Calculated properties

ordered Hf0.5Zr0.5Se0.25S0.75Te, sheet
functional: PET-MAD-S 1.6 (machine-learned potential)
energy of mixing from HfZrSe2Te2 and HfZrS2Te2 as such sheets: 0.240 meV/atom